DFT (PBEsol) run on La4O (R-3m), Lu substituting for La (12-fold site), 1 in 28 finished: a = 7.195 Å, c lattice constant = 8.841 Å, avg. dopant–NN distance (12 neighbors) = 3.591 Å, atomic volume change ΔΩ/Ω0 = -0.228 %
r2SCAN meta-GGA run on IrGa4Al (I4/mcm), Ag substituting for Ir, 25% Ag (remark: doubtful: the k-mesh, or the interpolation on it, may be too coarse) finished: a = 6.405 Å, c lattice constant = 9.847 Å
DFT (PBEsol) run on SnCuCr4Se8 (I-4m2) finished: a = 7.452 Å, c lattice constant = 10.54 Å
r2SCAN+D3(BJ) run on rhombohedral MgGa2Te4 (No. 166) finished: a = 4.215 Å, c lattice constant = 41.85 Å